Computed values

Within optB88-vdW//r2SCAN+rVV10, the reaction Et2S → C4H9S* + H* (by C-H scission, on the surface's metal atoms; Et2S = diethyl sulfide) on bare TiN(100) slab (supercell area of 1.16 nm²) (remark: r2SCAN+rVV10 missed its lab check on barriers) is found to have an E_TS − E_IS, with the adsorbed state as initial state (IS) of 1.67 eV and an energy of the transition state with respect to the separated reactants of 0.60 eV.